First-principles data

1. amorphous SiO2 with 1.4 free OH per nm², ligand transfer O* + SOF2 → O-SOF* + F*, which hands F to a top Si atom (originally bonded to 4 O), 1.45 nm^2 surface supercell: RPBE//r2SCAN+rVV10 (remark: not checked against measurements; one patch of a glass that a learned potential made; the site is in a strained three-membered ring; the surface is metastable, as it has a lower form) adsorption energy before reaction (negative if bound) 0.17 eV, reaction energy (from the separated reactants to the product) -1.04 eV
2. bare Au(111) facet, reaction H2O → OH* + H* (dissociative adsorption), periodic surface cell, 1.16 nm²: RPBE//r2SCAN+rVV10 (remark: not checked against measurements) adsorption energy before reaction (negative if bound) 0.09 eV, reaction energy (from the separated reactants to the product) 2.06 eV, reaction energy (from the separated reactants to the product, at the best site found) 2.02 eV
3. β-ZrF4(100) with one added ZrF4 unit, ligand transfer F* + SiCl3(CH3) → Cl* + SiFCl2(CH3), which hands Cl to the added Zr atom (originally bonded to 6 F), 1.54 nm^2 surface supercell: RPBE//r2SCAN+rVV10 (remark: not checked against measurements) adsorption energy before reaction (negative if bound) 0.28 eV, reaction energy (from the separated reactants to the separated products) 0.10 eV, reaction energy (from the separated reactants to the adsorbed products, before desorption) 0.23 eV, desorption energy of the gaseous product -0.13 eV, reaction energy (from the separated reactants to the separated products, in the surface's lowest form found) -0.09 eV
4. hydroxylated beta-Ga2O3 (010) surface with 5.8 terminal and 5.8 bridging OH groups per square nanometre, reaction O-Sn(NMe2)3* + H2O → O-Sn(NMe2)2(OH)* + HNMe2 (co-reactant's ligand exchange; following O-H* + Sn(NMe2)4 → O-Sn(NMe2)3* + HNMe2; the grafted Sn is bonded to one O and one OH of the surface), periodic surface cell, 1.37 nm²: ωB97M-V//r2SCAN+rVV10 (remark: not checked against measurements; the reference surface relaxed to a lower form) adsorption energy before reaction (negative if bound) -0.82 eV, reaction energy (from the separated reactants to the separated products) -0.20 eV, reaction energy (from the separated reactants to the separated products, at the best site found) -0.43 eV, reaction energy (from the separated reactants to the adsorbed products, before desorption) 0.00 eV
5. otherwise H-covered diamond(001)-2×1, reaction BH3(g) → BH2* + H* (dissociative adsorption) at the two atoms of one dimer (bare C and bare C), periodic surface cell, 1.01 nm²: rev-vdW-DF2//r2SCAN+rVV10 (remark: not checked against measurements) adsorption energy before reaction (negative if bound) -0.09 eV, reaction energy (from the separated reactants to the product) -3.58 eV
6. bare Cu(110) facet, reaction AlMe3 → AlMe2* + Me* (dissociative adsorption), periodic surface cell, 1.08 nm²: r2SCAN+rVV10 (remark: not checked against measurements) adsorption energy before reaction (negative if bound) -1.88 eV, reaction energy (from the separated reactants to the product) -1.80 eV
7. H/Si(001)-(2×1) surface, reaction GeH3SiH3(g) + H* → GeH3* + SiH4(g) (exchange with a surface group; the molecule's Ge atom gives one of its own H atoms to the leaving group, and takes the surface's) at a surface Ge atom next to Si, slab area 2.36 nm² per cell: HSE06-D3(BJ)//r2SCAN+rVV10 (remark: not checked against measurements) adsorption energy before reaction (negative if bound) -0.53 eV, reaction energy (from the separated reactants to the separated products) -0.50 eV, reaction energy (from the separated reactants to the adsorbed products, before desorption) -0.82 eV, desorption energy of the gaseous product 0.31 eV
8. surface-fluorinated monoclinic HfO2(-111) (F coverage: 18.3 atoms/nm²), ligand transfer F* + Al(CH3)3 → CH3* + AlF(CH3)2, which hands CH3 to a top Hf atom (originally bonded to 5 F and 3 O; already with 1 CH3 in place of as many F), 1.31 nm^2 surface supercell: RPBE//r2SCAN+rVV10 (remark: not checked against measurements; the starting surface has a lower form; the surface is metastable, as it has a lower form) adsorption energy before reaction (negative if bound) 0.06 eV, reaction energy (from the separated reactants to the separated products, in the surface's lowest form found) 0.78 eV
9. hydroxylated α-Al2O3(0001), with 15.3 bridging OH per nm², reaction O-H* + Y(MeCp)3 → O-Y(MeCp)2* + MeCpH (first ligand exchange), 1.37 nm² cell: r2SCAN+rVV10 (remark: not checked against measurements; a ligand has slipped in that state) adsorption energy before reaction (negative if bound) -1.04 eV
10. pristine AlN(10-10), reaction CBr4(g) → CBr3* + Br* (dissociative adsorption; CBr3 goes to the Al atom and Br to the N atom) at two bonded surface atoms (bare Al and bare N), slab area 1.23 nm² per cell: RPBE//r2SCAN+rVV10 (remark: not checked against measurements) adsorption energy before reaction (negative if bound) -0.30 eV
11. fluorine-terminated bixbyite-type In2O3(111) with a F surface density of 3.4 nm⁻², ligand transfer F* + HCOOH → HCOO* + HF, which hands HCOO to a top In atom (originally bonded to 3 O and 3 F), 1.78 nm^2 surface supercell: rev-vdW-DF2//r2SCAN+rVV10 (remark: not checked against measurements; the reagent may bind far more strongly at the surface's O) adsorption energy before reaction (negative if bound) -0.76 eV
12. clean (110) surface of InAs, reaction H2S(g) → SH* + H* (dissociative adsorption; SH goes to the In atom and H to the As atom) at two bonded surface atoms (bare In and bare As), periodic surface cell, 1.57 nm²: rev-vdW-DF2//r2SCAN+rVV10 (remark: not checked against measurements) adsorption energy before reaction (negative if bound) -0.69 eV, reaction energy (from the separated reactants to the product) -0.68 eV
13. adsorbate-free MgO(100), ligand transfer O* + TaF5 → O-TaF4* + F*, which hands F to a top Mg atom (originally bonded to 5 O), 1.41 nm^2 surface supercell: HSE06-D3(BJ)//r2SCAN+rVV10 (remark: not checked against measurements) adsorption energy before reaction (negative if bound) -3.46 eV, reaction energy (from the separated reactants to the product) -0.82 eV
14. β-Si3N4(0001) with 6.0 NH2 and 6.0 NH per nm², reaction N-H* + Cu(hfac)(vtms) → N-Cu(vtms)* + Hhfac (first ligand exchange; vtms = vinyltrimethylsilane), 1.50 nm² cell: r2SCAN+rVV10 (remark: not checked against measurements) adsorption energy before reaction (negative if bound) -1.36 eV, reaction energy (from the separated reactants to the separated products) 1.31 eV, reaction energy (from the separated reactants to the separated products, at the best site found) 1.01 eV, reaction energy (from the separated reactants to the adsorbed products, before desorption) 0.64 eV, desorption energy of the gaseous product 0.67 eV
15. 4H-SiC(0001) surface with each topmost Si atom terminated by one H atom, etch step (*C)3Si• + CH3Cl(g) → (*C)3SiCl + CH3(g) (the dangling bond taking Cl from CH3Cl), supercell cross-section 0.98 nm²: r2SCAN+rVV10 (remark: not checked against measurements; on the hexagonally stacked one of this polytype's two terraces) adsorption energy before reaction (negative if bound) -0.19 eV, reaction energy (from the separated reactants to the separated products) -1.20 eV, reaction energy (from the separated reactants to the adsorbed products, before desorption) -1.29 eV, desorption energy of the gaseous product 0.09 eV
16. InF3(01-12) surface, ligand transfer F* + Al(C2H5)3 → C2H5* + AlF(C2H5)2, which hands C2H5 to a top In atom (originally bonded to 6 F), 1.17 nm^2 surface supercell: rev-vdW-DF2//r2SCAN+rVV10 (remark: not checked against measurements) adsorption energy before reaction (negative if bound) -2.16 eV, reaction energy (from the separated reactants to the separated products) -0.85 eV, reaction energy (from the separated reactants to the adsorbed products, before desorption) -2.27 eV, desorption energy of the gaseous product 1.42 eV, reaction energy (from the separated reactants to the separated products, in the surface's lowest form found) -0.90 eV
17. clean rutile TiO2(110) surface, ligand transfer O* + PCl3 → O-PCl2* + Cl*, which hands Cl to a top Ti atom (originally bonded to 5 O), 1.15 nm^2 surface supercell: rev-vdW-DF2//r2SCAN+rVV10 (remark: not checked against measurements; its electronic state is in doubt; sensitive to the slab's thickness; the surface has already gained unpaired spins) adsorption energy before reaction (negative if bound) -0.51 eV
18. clean (001) face of ZrO2 in the monoclinic phase, etch step *Zr + *OH + HCl(g) → *Zr-Cl + H2O(g) (HCl turning OH into H2O; once the site has reacted with 1 HCl), supercell cross-section 1.07 nm²: rev-vdW-DF2//r2SCAN+rVV10 (remark: not checked against measurements; the reference surface relaxed to a lower form; the surface is metastable, as it has a lower form) adsorption energy before reaction (negative if bound) -0.54 eV, reaction energy (from the separated reactants to the separated products) -0.12 eV, reaction energy (from the separated reactants to the adsorbed products, before desorption) -0.21 eV
19. Ge(100)(2×1) with two F atoms per dimer (one on each Ge), etch step F2(g) → F (on a further Ge and a further Ge) + F (on the site's neighbour Ge), with the surface's Ge-Ge parted (the first reaction of F2 near the Ge-Ge back bond of (*Ge)2(*GeF)GeF), supercell cross-section 1.28 nm²: rev-vdW-DF2//r2SCAN+rVV10 (remark: not checked against measurements) adsorption energy before reaction (negative if bound) -0.19 eV, reaction energy (from the separated reactants to the product) -4.68 eV
20. bare rutile GeO2(110), etch step Br2(g) → Br (on 1 Ge) + Br (on 1 O) (Br2 breaking its Br-Br bond), 1.07 nm² cell: RPBE//r2SCAN+rVV10 (remark: not checked against measurements; sensitive to the slab's thickness) adsorption energy before reaction (negative if bound) 0.09 eV, reaction energy (from the separated reactants to the product) 0.70 eV
21. LaF3(0001), ligand transfer F* + Zn(CH3)2 → CH3* + ZnF(CH3), which hands CH3 to a top La atom (originally bonded to 9 F), 1.33 nm² cell: ωB97M-V//r2SCAN+rVV10 (remark: not checked against measurements) adsorption energy before reaction (negative if bound) -0.74 eV, reaction energy (from the separated reactants to the adsorbed products, before desorption) 0.98 eV
22. Si(110), with one F on each top Si atom, etch step (*Si)(*SiF)SiF2 + F2(g) → (*Si)SiF3 + *SiF2 (F2 breaking the Si-Si chain bond; once the site has reacted with 1 F2), 1.25 nm² cell: HSE06-D3(BJ)//r2SCAN+rVV10 (remark: not checked against measurements) adsorption energy before reaction (negative if bound) -0.06 eV, reaction energy (from the separated reactants to the product, at the best site found) -7.61 eV
23. pristine AlAs(110), reaction Si2H6(g) → SiH3* + SiH3* (dissociative adsorption; SiH3 goes to the Al atom and SiH3 to the As atom) at two bonded surface atoms (bare Al and bare As), slab area 1.36 nm² per cell: RPBE//r2SCAN+rVV10 (remark: not checked against measurements) adsorption energy before reaction (negative if bound) 0.09 eV, reaction energy (from the separated reactants to the product) -0.12 eV
24. amorphous HfF4, ligand transfer F* + Zn(CH3)2 → CH3* + ZnF(CH3), which hands CH3 to a top Hf atom (originally bonded to 6 F), 1.39 nm² cell: rev-vdW-DF2//r2SCAN+rVV10 (remark: not checked against measurements; one site of one small amorphous model) adsorption energy before reaction (negative if bound) -0.36 eV, reaction energy (from the separated reactants to the separated products) 1.12 eV, reaction energy (from the separated reactants to the adsorbed products, before desorption) -0.33 eV, desorption energy of the gaseous product 1.45 eV